{"formula": "tetragonal Li3Zn4NbSe4S4", "sg": "P-4, no. 81", "case": "(111) slab", "xc": "DFT (r2SCAN)", "γ_surf [J m-2]": 0.37}
{"formula": "tetragonal Fe8Co8Ga5Te4", "sg": "P4/mmm, no. 123", "xc": "DFT (r2SCAN)", "remark": "the magnetic order is undecided", "net magnetic moment μ [μB per atom]": 0.00}
{"formula": "orthorhombic CoIr2", "sg": "Immm, no. 71", "xc": "DFT (r2SCAN)", "shear modulus μ [GPa]": 169, "Young's modulus E [GPa]": 428}
{"formula": "tetragonal Zr6CuAu2", "sg": "I4/mmm, no. 139", "xc": "DFT (r2SCAN)", "calculated density [g/cm3]": 9.03, "signed distance to the hull of all other phases (positive above) [meV per atom]": 14, "cohesive energy per atom [eV/atom]": 5.33, "density of states at the Fermi level [per eV per atom]": 0.54}
{"formula": "CuAlTe2", "sg": "P21/c", "case": "carriers: holes", "xc": "hybrid DFT (HSE06)", "minimum effective mass of holes over all directions at the HSE06 level [m_0]": 0.47, "HSE06 hole effective mass along the heaviest direction [m_0]": 1.02, "assured HSE06 hole DOS effective mass [m_0]": 0.59, "HSE06 hole complexity factor": 0.8, "assured hole Fermi surface complexity factor (HSE06)": 0.8, "HSE06 minimum direct VB1–VB2 splitting near the VBM [eV]": 0.07}
{"formula": "Cs3InO3", "sg": "C2/m", "case": "(11-1) surface", "xc": "DFT (r2SCAN)", "remark": "on (11−1), next to Cs and O", "adsorption energy ΔE_ads of H2 dissociated into neighboring fragments, calculated with r2SCAN [eV]": -0.54}
{"formula": "tetragonal ordered ScAs0.5P0.5", "sg": "P4/nmm, no. 129", "xc": "DFT (r2SCAN)", "net magnetic moment μ [μB per atom]": 0.00}
{"formula": "triclinic Ni13OsZn6Ga4", "sg": "P1, no. 1", "xc": "DFT (r2SCAN)", "calculated density [g/cm3]": 9.64, "signed distance to the hull of all other phases (positive above) [meV per atom]": 66, "cohesive energy per atom [eV/atom]": 3.93, "density of states at the Fermi level [per eV per atom]": 0.44}
{"formula": "full-Heusler Fe2TiGe", "xc": "DFT (r2SCAN)", "cell volume per atom [Å³/atom]": 11.8}
{"formula": "monoclinic Li2CuAl3Ge6N12", "sg": "Pc, no. 7", "xc": "DFT (r2SCAN)", "net magnetic moment μ [μB per atom]": 0.00}
{"formula": "Zr2TiSi4SbSe", "sg": "Amm2", "xc": "DFT (r2SCAN)", "ΔEf [eV/atom]": -0.78}
{"formula": "orthorhombic HfZr2", "sg": "Cmcm, no. 63", "case": "(112) slab", "xc": "DFT (r2SCAN)", "work function φ [eV]": 3.43}
{"formula": "monoclinic KCuHfSe3", "sg": "P21/m, no. 11", "case": "(101) slab", "xc": "DFT (r2SCAN)", "γ_surf [J m-2]": 0.36}
{"formula": "triclinic Lu3As5O12", "sg": "P1, no. 1", "case": "(010) slab", "xc": "DFT (r2SCAN)", "remark": "may be polar", "γ_surf [J m-2]": 0.83}
{"formula": "milotaite (PdSbSe)", "case": "(100) slab", "xc": "DFT (r2SCAN)", "work function φ [eV]": 4.89}
{"formula": "rhombohedral W6TeBr3Cl7", "sg": "R32, no. 155", "case": "(01-12) slab", "xc": "DFT (r2SCAN)", "remark": "on the first side of (01−12), next to Te and W", "adsorption energy ΔE_ads of H2 dissociated into neighboring fragments, calculated with r2SCAN [eV]": 0.82}
{"formula": "rhombohedral Al2Hf3N6", "sg": "R-3m, no. 166", "xc": "r2SCAN+rVV10", "computed bandgap [eV]": 1.17}
{"formula": "monoclinic ZFO (ZnFe2O4)", "sg": "P21/m, no. 11", "xc": "r2SCAN+U", "calculated density [g/cm3]": 4.32, "signed distance to the hull of all other phases (positive above) [meV per atom]": 73, "experiment": "ZnFe2O4 (spinel, Fd-3m): density 5.33 g/cm³ (X-ray density)"}
{"formula": "orthorhombic UZr2C3", "sg": "Immm, no. 71", "xc": "DFT (r2SCAN)", "ΔEf [eV/atom]": -0.76}
{"formula": "trigonal Pt2Ga3", "sg": "P-3m1, no. 164", "xc": "DFT (r2SCAN)", "cell volume per atom [Å³/atom]": 16.4}
{"formula": "KYCdTe3", "sg": "Cmcm", "case": "Ba on K's site", "xc": "r2SCAN, against HSE06's band edges", "dopant donor level below the CBM [eV]": 0.13, "acceptor level above the VBM [eV]": 2.22, "depth of the defect's deepest level from the nearer band edge [eV]": 0.13}
{"formula": "tetragonal Sc2CO", "sg": "I41/amd, no. 141", "xc": "DFT (r2SCAN)", "ΔEf [eV/atom]": -2.13}
{"formula": "triclinic Ag3Ru2Sb(SO4)6", "sg": "P1, no. 1", "xc": "r2SCAN+U", "ΔEf [eV/atom]": -1.27}
{"formula": "tetragonal ordered Mg0.5Cd0.5S", "sg": "I-42d, no. 122", "xc": "r2SCAN+rVV10", "calculated density [g/cm3]": 3.52, "signed distance to the hull of all other phases (positive above) [meV per atom]": 29, "cohesive energy per atom [eV/atom]": 3.54}
{"formula": "SmPt3Ge", "sg": "P4/nmm", "xc": "DFT (r2SCAN)", "cell volume per atom [Å³/atom]": 18.6}
{"formula": "monoclinic Na2MoTe4O12", "sg": "C2/c, no. 15", "case": "(110) slab", "xc": "DFT (r2SCAN)", "valence band maximum below the vacuum level [eV]": 5.92}
{"formula": "cubic Co12Ni17", "sg": "I-43m, no. 217", "xc": "DFT (r2SCAN)", "ΔEf [eV/atom]": 0.06}
{"formula": "CdGeN2", "sg": "I-42d", "xc": "DFT (r2SCAN)", "ΔEf [eV/atom]": -0.10}
{"formula": "orthorhombic Pd3B", "sg": "Cmcm, no. 63", "xc": "r2SCAN, harmonic", "lowest zone-centre optical mode frequency calculated with r2SCAN (negative if imaginary) [cm-1]": -24, "r2SCAN maximum zone-center phonon frequency without the nonanalytic correction [cm-1]": 626, "lowest wavenumber of the cell-doubling phonons calculated with r2SCAN (negative if imaginary) [cm-1]": -20, "r²SCAN minimum phonon frequency (negative if imaginary, otherwise set to 0) [cm-1]": -24, "upper limit of the r2SCAN phonon spectrum [cm-1]": 627}
{"formula": "cubic Nb15Mn16Si", "sg": "Fm-3m, no. 225", "xc": "DFT (r2SCAN)", "ΔEf [eV/atom]": 0.01}
{"formula": "rhombohedral GaZrS3Br", "sg": "R-3, no. 148", "xc": "r2SCAN+rVV10", "calculated density [g/cm3]": 3.50, "signed distance to the hull of all other phases (positive above) [meV per atom]": 99, "cohesive energy per atom [eV/atom]": 4.51}
{"formula": "trigonal SbTe", "sg": "P-3m1, no. 164", "xc": "rev-vdW-DF2", "cell volume per atom [Å³/atom]": 32.4}